We ran hybrid DFT (HSE06) on AlKTe2 (I4/mcm) and found that its calculated min. direct gap is 2.54 eV and its bandgap calculated with spin–orbit coupling (SOC) is 2.26 eV.
When VBiO4 (Pmn2_1) is calculated with DFT-PBEsol, the enthalpy of formation is -1.95 eV atom⁻¹.
When Nb2SrSe4 (Pmn2_1) is calculated with DD-r2SCANH with spin-orbit coupling, the calculated band gap is 1.02 eV.
We ran r2SCAN+rVV10 with independent particles and HSE06's gap on Ag3Cs2Br7 (Pm) and found that its IPA optical dielectric constant is 4.22, its spread of the absorption onset energy E_onset between polarisations is 0.04 eV, its photovoltaic efficiency limit for an absorber thickness of 500 nm is 20.2 % and its linear absorption coefficient at a wavelength of 589 nm is 2.95 per μm.